First-principles data

| formula | case | theory | remark | ²⁹Si isotropic hyperfine coupling constant [MHz] | ²⁹Si anisotropic hyperfine parameter b (with A∥ = a + 2b) [MHz] |
|---|---|---|---|---|---|
| c-Si | oxygen-carbon pair (O$_\text{i}$–C$_\text{i}$), charge +1, spin 1/2, about Cs symmetry, nucleus: Si with 1 C at 1.81 Å and 3 Si at 2.34 to 2.39 Å, 1.81 Å from the atom with the most spin | DD-PBE0 on HSE06 geometries | sensitive to the k-mesh; rough, as it's sensitive to the k-mesh; the isotropic part lacks core polarization | 22.3 | -2.14 |